Calculations on Mg4Pd3Ga (P4/mmm) with r²SCAN yield a Fermi-level DOS projected onto Pd 4d orbitals (per eV per Pd atom) of 0.16, a Fermi-level DOS projected onto Ga 4s orbitals (per eV per Ga atom) of 0.11 and a Fermi-level DOS projected onto Ga 4p orbitals (per eV per Ga atom) of 0.43.

With r²SCAN, we obtain for hexagonal HfZr₃ intermetallic (#194) a Fermi-level DOS projected onto Hf 5d orbitals (per eV per Hf atom) of 0.59 and a Fermi-level DOS projected onto Zr 4d orbitals (per eV per Zr atom) of 0.63.

Calculations on orthorhombic strontium magnesium silicide (Sr₃Mg₄Si₄) (#71) with r²SCAN yield a Fermi-level DOS projected onto Sr 4d orbitals (per eV per Sr atom) of 0.11 and a Fermi-level DOS projected onto Si 3p orbitals (per eV per Si atom) of 0.090.

Calculations on orthorhombic Sr₆In₅Al intermetallic (#65) with r²SCAN yield a Fermi-level DOS projected onto Sr 4d orbitals (per eV per Sr atom) of 0.38, a Fermi-level DOS projected onto In 5s orbitals (per eV per In atom) of 0.047, a Fermi-level DOS projected onto In 5p orbitals (per eV per In atom) of 0.55 and a Fermi-level DOS projected onto Al 3p orbitals (per eV per Al atom) of 0.60.